Co(acac)2 adsorbed on Co/Si-terminated CoSi(100) precovered with 15.4 Si per nm², 1.56 nm² cell, acac: acetylacetonate by rev-vdW-DF2 (remark: the surface itself rearranges; the layer is metastable) -> shortest Co-Si distance (adsorbate Co, surface Si) 2.23 Å, maximum C–C bond distance in the adsorbate 1.51 Å, r<sub>max</sub>(Co–O), adsorbate-internal bonds 1.87 Å, r<sub>max</sub>(C–O), adsorbate-internal bonds 1.29 Å
Co(CO)<sub>4</sub>(ads) on CoSi<sub>2</sub>(111) with Si termination by rev-vdW-DF2 -> shortest Co-Si distance (adsorbate Co, surface Si) 2.44 Å, shortest Co_ads–Co_surf distance 2.72 Å, shortest C-Co distance (adsorbate C, surface Co) 1.83 Å, shortest C-Si distance (adsorbate C, surface Si) 2.16 Å, shortest O-Si distance (adsorbate O, surface Si) 1.84 Å, r<sub>max</sub>(Co–C), adsorbate-internal bonds 1.85 Å